Within r²SCAN, Ce2IrN3 in Immm is found to have a formation energy of -1.28 eV/atom.

Within r2SCAN+rVV10, V2BeO6 in C2, No. 5 is found to have a formation energy of -2.54 eV/atom.

Within HSE, zinc cyanamide in P42/mmc, No. 131 is found to have a formation energy of -0.04 eV/atom.

Within r2SCAN+U, MnNa2TeO6 in R3, No. 146 is found to have a formation energy of -1.76 eV/atom.

Within r²SCAN, Li2N in Fm-3m, No. 225 is found to have a formation energy of -0.14 eV/atom.

In4Te4SeS in P1 was studied in r2SCAN+rVV10, where its formation energy equals -0.49 eV/atom.

AlRbTe2 in I-42d, No. 122 was studied in r²SCAN, where its formation energy equals -0.94 eV/atom.

Ca3YS4 in I4/mmm was studied in GGA-PBEsol, where its formation energy equals -2.19 eV/atom.

Mo3Hf3GeAs2 in P-62m, No. 189 was studied in r²SCAN, where its formation energy equals -0.67 eV/atom.

GaAlI2Br2 in Fmm2 was studied in r2SCAN+D4, where its formation energy equals -0.82 eV/atom.

Within r²SCAN, Ta3Sb5O16 in P1, No. 1 is found to have a formation energy of -2.19 eV/atom.

Within r²SCAN, As8O11 in P1, No. 1 is found to have a formation energy of -1.17 eV/atom.